MgZnSi2P4 (space group Cm) by hybrid DFT (HSE06) → volume 20.1 Å³/atom
Al6P2As3Sb (space group P3m1) by GFN1-xTB (tight binding) → volume 22.0 Å³/atom
orthorhombic CsK2Br3 (space group #71) by rSCAN → electron effective mass 0.38 m_e
orthorhombic Hf2N2S (space group #71) by hybrid DFT (HSE06) → calculated smallest direct gap 3.176 eV